Crystal & System & Theory & Remark & Result \\
\hline
orthorhombic (Pca2_1) Hf$_{0.5}$Zr$_{0.5}$O$_{2}$(001) ferroelectric capacitor with N-terminated ZrN(111) electrodes at zero bias & 8 cation planes thick, ordered alloy, rock-salt ZrN strained to fit the film, abrupt single-domain model, polarization counted from cubic fluorite, at the interface that the polarization points away from & r²SCAN+rVV10 & not checked against measurements; the electrode is strained by up to 6.7%; an electrode reconstructed; the film reconstructed here & interfacial Zr–N contact density (Zr in the film, N in the electrode) 1.3 per nm²; shortest distance from a film zirconium atom to an electrode nitrogen atom 2.00 angstrom; avg. contact length, film Zr to electrode N 2.00 angstrom; interfacial O–Zr contact density (O in the film, Zr in the electrode) 15.1 per nm²; shortest distance from a film oxygen atom to an electrode zirconium atom 2.08 angstrom; avg. contact length, film O to electrode Zr 2.37 angstrom \\
I2* dissociation into 2 I* on the Al/Ni-terminated NiAl(110) surface & - & harmonic transition-state theory on rev-vdW-DF2 & this method missed its lab check on barriers; no saddle, as the path falls straight to the products; a reactant or product has no intact minimum & log10 of the reverse reaction rate per site in s⁻¹ at unit coverages and 300 °C -4.2 \\
amorphous Ga-Zn oxide (Ga:Zn = 2:1) & Ga atom (neighbours O at 1.82, 1.85, 1.90 and 1.91 Å; nearest metal Ga at 3.02 Å; 2.16 Å from the defect) at an O vacancy (charge +2; the missing O was bonded to 2 Ga and 2 Zn; nearest metals Ga at 2.2 Å, Zn at 2.4 Å, Ga at 2.4 Å, Zn at 2.7 Å and Zn at 2.8 Å) & LAK ΔSCF on r²SCAN geometries & not checked against measurements; a learned potential made the glass; without the cell's charged background, about 0.2 eV higher per unit of positive charge & Ga 2p XPS binding energy shift vs. the mean over Ga atoms in the defect-free film 0.67 eV \\
a bilayer of ZrSSe (Se-Zr-S from the bottom) on ZrSSe (S-Zr-Se from the bottom) sliding from AbC AcB to AbC BaC stacking & sites lettered from the bottom, anions in capitals & DFT-LDA & not checked against measurements & in-plane lattice constant held at the single-layer value 3.657 angstrom; change in the electrostatic potential step (top vacuum minus bottom vacuum) -255.4 mV; switchable 2D polarization (half the absolute change in out-of-plane dipole moment per unit area) 1.131 pC/m; interlayer sliding barrier 14.14 meV per unit cell; sliding energy barrier per unit area 1.221 meV/Å²; peak shear stress between the layers 294 MPa \\